First-principles data

Calculations on Ag₂PbGeO₄ [I222] with PBEsol yield an energy at which optical absorption first reaches 10 per micrometre of 2.131 eV, a reflectivity R(λ = 589 nm) of 25.42 %, an index of refraction n for 589 nm light of 2.957, a k (589 nm) of 0.449, an index of refraction n for 193 nm light of 1.751 and a k (193 nm) of 1.066.